Computed values

Crystal & Case & Method & Remark & Result \\
\hline
N on O's site in amorphous InGaZnO4 (cooled at 270 K/ps) & at an O site originally bonded to Ga at 1.83 Å, Zn at 2.02 Å, In at 2.14 Å, In at 2.21 Å, Fermi level at the conduction band minimum, against ½N2 and ½O2 & HSE06 & a learned potential made the glass; not checked against measurements, and a related check on crystals missed; one site in one model & formation energy (charge +1) 6.28 eV; formation energy (charge -1) 3.83 eV \\
Al(CH3)3I* on Al-terminated Al3Ti(110) & - & r2SCAN+rVV10//rev-vdW-DF2 & the same calculation in rev-vdW-DF2 missed its lab check & formation energy (against Al(s), CH4(g), HI(g) and H2(g)) -0.07 eV \\
N vacancy near the interface of Al0.25Ga0.75N strained in-plane to the GaN(0001) lattice & 6.2 Å into the GaN from interface 2, the N face, (000-1), of GaN against Al0.25Ga0.75N, at a site bonded to 4 Ga, Fermi level at the VBM of GaN, against N2 molecules & HISS & one site in one model; not checked against measurements & formation energy (charge +3) -0.68 eV; formation energy (charge +2) 0.24 eV; formation energy (charge +1) 1.10 eV; formation energy (charge 0) 4.72 eV; formation energy (charge -1) 8.39 eV \\
CHC adsorbed on Rh(111) precovered with 6.0 CO per nm² & 1.01 nm² cell & optB88-vdW//rev-vdW-DF2 & the same calculation in rev-vdW-DF2 missed its lab check on clean surfaces & formation energy (against CH4(g) and H2(g)) 2.73 eV; change in adsorption energy from the clean surface (positive if weaker) 0.16 eV \\
CH2CCH adsorbed on the Co (0001) facet & - & optB88-vdW//rev-vdW-DF2 & the same calculation in rev-vdW-DF2 missed its lab check & formation energy (against CH4(g) and H2(g)) 2.84 eV \\
W(CH3)3* on Si-terminated t-WSi2(112) & - & RPBE//rev-vdW-DF2 & the same calculation in rev-vdW-DF2 missed its lab check; some starts fell apart, so it may be short-lived & formation energy (against W(s), CH4(g) and H2(g)) 3.63 eV \\
hydrogen interstitial close to the amorphous HfO2/amorphous InGa3Zn2O8 interface & depth of 1.4 Å in amorphous InGa3Zn2O8 from interface 1, 1 O neighbor(s) in charge state +1, 1 In and 1 Zn neighbor(s) in charge state -1, E_F = E_VBM of a-InGa3Zn2O8, referenced to molecular H2 & r²SCAN & one site in one model; includes a wider rearrangement of the stack; not checked against measurements & formation energy (charge -1) 2.98 eV \\
PF adsorbed on CsCl-type RuSi(110) with Ru/Si termination & - & optB88-vdW//rev-vdW-DF2 & the same calculation in rev-vdW-DF2 missed its lab check & formation energy (against HF(g), PH3(g) and H2(g)) -1.12 eV \\